Simulation summary

DFT-PBEsol gives orthorhombic CdZn$_3$O$_4$ (Amm2) (remark: doubtful: the gap is so narrow that the bands may be inverted) an electron effective mass of 0.09 mₑ.